First-principles data

At the PBE0-D3(BJ)/SMD//B3LYP-D4 level, aqueous H2O2 oxidation of Si–H in Si(OSiH3)(SiH3)2-H with NH3 present, a native-oxide-on-silicon cluster model (3 additional explicit water molecules, 1 M preassociated etchant, stepwise oxidation) (remark: this method missed its lab check; the change with temperature is unreliable) shows a log10 of the Eyring rate constant per bond (s⁻¹) at 80 °C and 1 M preassociated etchant of 1.5.
At the PBE0-D3(BJ)/SMD//B3LYP-D4 level, the aqueous cleavage of the Si-H bond of Si(SiH3)2(OH)-H (a cluster model of silicon) by F⁻ with NH4⁺ (3 further explicit waters, etchant at 1 mol/L, its parts already together, associative path) (remark: this method missed its lab check; the change with temperature is unreliable) shows a log10 of the Eyring rate constant per bond (s⁻¹) at 80 °C and 1 M preassociated etchant of 1.8.
According to ωB97M-V/C-PCM//B3LYP-D4, the attack of H2SO4(aq) that breaks the Si–N bond of SiF3-NHSiH3 (a cluster representing silicon nitride) (3 additional explicit water molecules, 1 M preassociated etchant, associative pathway) (remark: this method missed its lab check; the change with temperature is unreliable; counts from a minimum that may not be reached; rough, as its top isn't a saddle; ωB97M-V's Si-N barriers are far below those from measured etch rates) has a log10 of the Eyring rate constant per bond (s⁻¹) at 80 °C and 1 M preassociated etchant of 4.7.
At the LC-ωPBE-D3(BJ)/SMD//B3LYP-D4 level, the aqueous cleavage of the Si-Ge bond of SiF3-Ge(SiH3)3 (a cluster model of SiGe) by HF (3 further explicit waters, etchant at 1 mol/L, associative path) (remark: this method missed its lab check; the change with temperature is unreliable; B3LYP-D4 and ωB97M-V disagree, so the saddle may be misplaced; ωB97M-V's barriers for Ge and SiGe are far above those from measured etch rates) shows a log10(k_Eyring/s⁻¹) per bond at 80 °C with 1 mol/L etchant of -1.0.
According to PBE0-D3(BJ)/SMD//B3LYP-D4, GeH2(SiH3)-H + NH2O⁻ (aqueous Ge-H cleavage, SiGe cluster model) (1 M etchant, 3 more waters treated explicitly, associative channel) (remark: this method missed its lab check; the change with temperature is unreliable; ωB97M-V's barriers for Ge and SiGe are far above those from measured etch rates) has a log10(k_Eyring/s⁻¹) per bond at 80 °C with 1 mol/L etchant of -6.2.
According to LC-ωPBE-D3(BJ)/SMD//B3LYP-D4, the aqueous oxidation of the Si-As bond of SiH2(OH)-AsH2 (a cluster model of arsenic-doped silicon) by H2SO5 (3 further explicit waters, etchant at 1 mol/L, its parts already together, multistep oxidation) (remark: this method missed its lab check; the change with temperature is unreliable; B3LYP-D4 and ωB97M-V disagree, so the saddle may be misplaced) has a log10 of the Eyring rate constant per bond (s⁻¹) at 80 °C and 1 M preassociated etchant of -3.4 and a log10 of the Eyring rate constant per bond (s⁻¹) at 130 °C and 1 M preassociated etchant of -2.4.
At the r2SCAN-D4/SMD//B3LYP-D4 level, the aqueous cleavage of the Si-Si bond of SiH(SiH3)2-SiH3 (a cluster model of silicon) by F⁻ (2 further explicit waters, etchant at 1 mol/L, associative path) (remark: this method missed its lab check; the change with temperature is unreliable) shows a log10(k_Eyring/s⁻¹) per bond at 80 °C with 1 mol/L etchant of -3.9.